DFT results

- Cu10Ag4PtNi (Pm), under uniaxial strain of -1.5% in the [001] direction: hybrid DFT (HSE06) density of states within about 0.4 eV of the Fermi level 0.266 states/eV per atom
- Sn3NbSSe7 (P3m1): DFT (LDA) density of states within about 0.4 eV of the Fermi level 0.234 states/eV per atom
- Au2V (Cmcm): DFT-PBEsol density of states within about 0.4 eV of the Fermi level 0.934 states/eV per atom, largest spin moment on one atom 1.859 μB
- Nb2WReS8 (Pmm2), on the lattice of Nb2WReSe8: rVV10 density of states within about 0.4 eV of the Fermi level 0.497 states/eV per atom, spin polarisation near the Fermi level -5.81 %, shear modulus (Hill average) 18.16 GPa, Young's modulus (Hill average) 43.11 GPa, Poisson's ratio (Hill average) 0.187
- TiNi (P31m), at p = 2 GPa: DFT-PBEsol density of states within about 0.4 eV of the Fermi level 1.159 states/eV per atom, largest spin moment on one atom 0.002 μB
- NbS2 (P63/mmc): LDA (VWN) density of states within about 0.4 eV of the Fermi level 0.600 states/eV per atom
- MnMoAs (P4/nmm): optB86b-vdW density of states within about 0.4 eV of the Fermi level 0.743 states/eV per atom, largest spin moment on one atom 2.905 μB
- InCu3AuAg (P-3m1), P-3m1 site ordering, fraction of unlike pairs = 100%: DFT (r2SCAN) density of states within about 0.4 eV of the Fermi level 0.286 states/eV per atom, energy relative to the P3m1 order 4.168 meV/atom
- Nb3As2 (P4/m): rSCAN density of states within about 0.4 eV of the Fermi level 0.546 states/eV per atom
- AlCuAu2Te4 (Aem2): DFT (r2SCAN) density of states within about 0.4 eV of the Fermi level 0.521 states/eV per atom
- RuCoFeGe (P3m1), P3m1 site ordering, fraction of unlike pairs = 33%: DFT (LDA) density of states within about 0.4 eV of the Fermi level 1.065 states/eV per atom, spin polarisation near the Fermi level -36.68 %, largest spin moment on one atom 2.732 μB
- CrMo4Si3 (I4/mcm): GAM density of states within about 0.4 eV of the Fermi level 0.729 states/eV per atom
- PtCoFe (Pnma): LDA (VWN) density of states within about 0.4 eV of the Fermi level 1.316 states/eV per atom, spin polarisation near the Fermi level -19.36 %, largest spin moment on one atom 2.608 μB
- PtNi2IrSc2 (C2/m): hybrid DFT (HSE06) density of states within about 0.4 eV of the Fermi level 0.618 states/eV per atom
- NbSn3S2Se6 (P2/m): rev-vdW-DF2 density of states within about 0.4 eV of the Fermi level 0.300 states/eV per atom
- PtTaSe4 (P-3m1), P-3m1 site ordering, fraction of unlike pairs = 50%: vdW-DF2 (remark: doubtful: the cell's symmetry or starting geometry may have kept it from a lower structure) density of states within about 0.4 eV of the Fermi level 0.467 states/eV per atom
- Sc6PSb5 (C2/m), at the lattice parameters of Sc6PAs5: vdW-DF-C09 density of states within about 0.4 eV of the Fermi level 0.212 states/eV per atom
- AlPd5 (Pmmn): revTPSS density of states within about 0.4 eV of the Fermi level 0.856 states/eV per atom
- ordered Pd5AuSe0.5S0.5 (I4/mmm), under uniaxial strain of -1% in the [001] direction: mTASK density of states within about 0.4 eV of the Fermi level 0.568 states/eV per atom
- Fe4Zr5Si3 (C2): DFT (r2SCAN) density of states within about 0.4 eV of the Fermi level 0.714 states/eV per atom
- Zr2HfCo2S8 (C2/m): PBEsol+SOC density of states within about 0.4 eV of the Fermi level 0.472 states/eV per atom
- Sc3Ni2Cu (P-3m1): DFT-PBEsol density of states within about 0.4 eV of the Fermi level 0.714 states/eV per atom
- Ba3Nb2SnO9 (P-3m1), +2% biaxial strain in the (10-10) plane: DFT (LDA) density of states within about 0.4 eV of the Fermi level 0.294 states/eV per atom
- CrRaS2 (P4/nmm), FM ordering: DFT-PBEsol density of states within about 0.4 eV of the Fermi level 0.232 states/eV per atom, spin polarisation near the Fermi level 63.03 %, largest spin moment on one atom 3.270 μB